Computed values

crystal & symmetry & functional & cell volume per atom [A^3/atom] \\
\hline
FeCoGe4 & Cmmm & PBEsol & 16 \\
Ru7Ir & P-6m2 & vdW-DF2 & 15 \\
CsRbHgGeSe4 & I222 & HSE06 & 32 \\
Cr-Mg compound Cr4Mg & I4/m & PBEsol & 12 \\